{"formula": "AlGa2Rh4Y", "sg": "No. 166", "case": "(10-10)-oriented surface, film thickness 3.7 Å", "xc": "HSE06", "remark": "doubtful: it includes the strain energy of another functional's geometry", "surface energy σ [J/m²]": 1.8}
{"formula": "RhNb", "sg": "No. 123", "case": "In substituting for Nb (In_Nb), substituted fraction x = 1/16", "xc": "r2SCAN", "near-Fermi-level density of states (DOS, window half-width ≈ 0.4 eV) [states/eV per atom]": 0.794}
{"formula": "GeS2", "sg": "P42/nmc", "case": "V substituting for Ge, 1 in 8", "xc": "HSE06+D3(BJ)", "remark": "doubtful: it includes the strain energy of another functional's geometry", "substitution energy [eV]": -1.0}
{"formula": "Ag2CaBa2S4", "sg": "No. 12", "case": "(010)-oriented surface, film thickness 4.0 Å", "xc": "vdW-DF-C09", "remark": "doubtful: it includes the strain energy of another functional's geometry", "surface energy σ [J/m²]": 0.8}
{"formula": "GaY4AsS2", "sg": "No. 10", "case": "O substituting for S (O_S) (site 2 of 2), substituted fraction x = 1/8", "xc": "r2SCAN+D3(BJ)-ATM", "substitution energy [eV]": -0.1}
{"formula": "In3Rh2La3", "sg": "No. 189", "case": "(10-10)-oriented surface, film thickness 13.2 Å", "xc": "PET-OMat-S (machine-learned potential)", "surface energy σ [J/m²]": 0.9}
{"formula": "NiSrSi2", "sg": "No. 160", "case": "neutral Si interstitial (Si_i), 32-atom cell, chemical potentials of the pure elements", "xc": "PBEsol", "defect formation enthalpy ΔHf [eV]": 1.3}
{"formula": "NbV5W4", "sg": "P4/mmm", "case": "(110) surface, 8.6 Å film", "xc": "r2SCAN", "near-Fermi-level density of states (DOS, window half-width ≈ 0.2 eV) [states/eV per atom]": 0.963}
{"formula": "SnPd7Ge2", "sg": "No. 139", "xc": "r2SCAN+SOC", "remark": "doubtful: it includes the strain energy of another functional's geometry", "formation enthalpy [eV per atom]": -0.5}
{"formula": "Mo2S2SeTe", "sg": "No. 187", "case": "I substituting for Se (I_Se), substituted fraction x = 1/6", "xc": "rVV10", "remark": "doubtful: the moment doesn't fit the electron count, so bands are partly filled on this k-mesh", "computed HOMO-LUMO energy gap ΔEHL [eV]": 0.000}
{"formula": "NiRh2Ta", "sg": "No. 123", "case": "neutral vacancy on the Ni sublattice (V_Ni), 32-atom supercell", "xc": "r2SCAN", "avg. 1NN radial relaxation around the defect (+ outward, − inward) [angstrom]": -0.016, "largest displacement of a host atom [angstrom]": 0.044}
{"formula": "LaRhAl2", "case": "(001) film, about 11 Å thick (on the ordered crystal's own axes), with Sn for the outermost Al", "xc": "PBEsol", "near-Fermi-level density of states (DOS, window half-width ≈ 0.2 eV) [states/eV per atom]": 0.708}
{"formula": "Ca4N2ClI", "sg": "R-3m", "case": "(11-20) surface, 7.4 Å film", "xc": "r2SCAN", "ionization energy [eV]": 3.3}
{"formula": "In3RhLa3Si2", "sg": "No. 157", "case": "Pb substituting for In (Pb_In), substituted fraction x = 1/9", "xc": "AM05", "remark": "doubtful: it includes the strain energy of another functional's geometry", "substitution energy [eV]": 0.5}
{"formula": "ZrCd", "sg": "P4/nmm", "case": "(110) surface, 4.3 Å film", "xc": "r2SCAN+rVV10", "near-Fermi-level density of states (DOS, window half-width ≈ 0.2 eV) [states/eV per atom]": 1.084}
{"formula": "Ir2IBr5", "sg": "P1", "xc": "rev-vdW-DF2", "formation enthalpy [eV per atom]": -0.5}